{"formula": "Pr6ZnN4", "sg": "#63", "xc": "r²SCAN", "remark": "4f moments left out; the magnetic order is undecided", "magnetic moment [μ_B/atom]": 0.0}
{"formula": "VW7S16", "sg": "P-6m2", "xc": "HSE06+D3", "magnetic moment [μ_B/atom]": 0.0}
{"formula": "pyrite-type magnesium fluoride", "xc": "r²SCAN", "magnetic moment [μ_B/atom]": 0.0}
{"formula": "silicon diselenide", "sg": "#14", "xc": "r²SCAN+D4", "magnetic moment [μ_B/atom]": 0.0}
{"formula": "pyrochlore lanthanum dititanate", "xc": "r²SCAN+rVV10", "magnetic moment [μ_B/atom]": 0.0}
{"formula": "Li8Nb2O9", "sg": "P-1", "xc": "HSE", "magnetic moment [μ_B/atom]": 0.0}
{"formula": "Ag24SeS7F8", "sg": "#146", "xc": "r²SCAN", "magnetic moment [μ_B/atom]": 0.0}
{"formula": "NaCl-type cesium iodide", "xc": "r²SCAN+rVV10", "magnetic moment [μ_B/atom]": 0.0}